Calculated properties

rubidium triiodide(001) in Pnma, #62, t_film = 14.7 Å
functional: HISS
calculated direct band gap: 3.288 eV

Sc2InN3(001) in Cmcm, #63, t_film = 6.8 Å
functional: PBEsol
calculated direct band gap: 1.538 eV

MgZn4S3Te2(11-20) in R3m, #160, t_film = 8.0 Å
functional: HSE06
calculated direct band gap: 2.953 eV

RbVCl6 in C2/m, (010) surface, 6.9 Å film
functional: HSE06
calculated direct band gap: 2.076 eV

Al2GaB3N6(10-10) in P31m, #157, t_film = 12.8 Å
functional: HSE06@PBE
calculated direct band gap: 3.732 eV

orthorhombic perovskite YGaO3(100), t_film = 11.1 Å
functional: r2SCAN
calculated direct band gap: 3.373 eV

MgSO4 in I-4, (100) surface, 13.1 Å film
functional: LDA
calculated direct band gap: 4.755 eV

Si2GeSn in Fmm2
functional: HSE06
calculated direct band gap: 0.747 eV

CaAlSiN3 in P21, (100) surface, 9.8 Å film
functional: HSE06
calculated direct band gap: 3.406 eV
lab value: bulk CaAlSiN3 (orthorhombic, Cmc21): band gap 4.91 eV

Zn5SeTe4(100) in I-4m2, #119, t_film = 4.2 Å
functional: HSE06
calculated direct band gap: 2.849 eV

Zr2N2O in I4/mmm
functional: PBEsol
calculated direct band gap: 1.874 eV

Y3Sc2InN6 in Cmmm
functional: HSEsol
calculated direct band gap: 1.524 eV

magnesium orthogermanate in Fddd, #70
functional: HISS
calculated direct band gap: 6.116 eV
hole conductivity effective mass (directional harmonic mean): 1.343 m0
lab value: Mg2GeO4 (spinel, Fd-3m): optical gap 5.1 eV (film, spectroscopic ellipsometry)

Rb2CdZn2S4 in C2/m, (010) surface, 5.8 Å film
functional: r2SCAN+D4
calculated direct band gap: 0.871 eV

In2Ga2PSb3(11-20) in P3m1, #156, t_film = 6.5 Å
functional: HSE06
calculated direct band gap: 1.171 eV

Pb2PdCl6 in P21/c, (001) surface, 16.1 Å film
functional: r2SCAN+rVV10
calculated direct band gap: 1.714 eV

ScInN2 in P3m1, (11-20) surface, 5.3 Å film
functional: r2SCAN+D3(BJ)-ATM
calculated direct band gap: 1.174 eV

wurtzite copper hydride
functional: HSE06
calculated direct band gap: 2.475 eV

Li2RaSnSe4(100) in I-42m, #121, t_film = 3.6 Å
functional: HSE06
calculated direct band gap: 2.761 eV

BaCaO2(010) in Pnma, #62, t_film = 7.3 Å
functional: PBEsol
calculated direct band gap: 1.659 eV

Tl2ZnSnSe4(100) in I-42m, #121, t_film = 8.0 Å
functional: HSE06
calculated direct band gap: 1.700 eV

SrGeN2(001) in P21/c, #14, t_film = 10.5 Å
functional: PBEsol
calculated direct band gap: 1.516 eV

LuTlS2(11-20) in R-3m, #166, t_film = 7.7 Å
functional: r2SCAN
calculated direct band gap: 2.487 eV

CaPb2Te3(11-20) in P-3m1, #164, t_film = 11.3 Å
functional: HISS
calculated direct band gap: 1.391 eV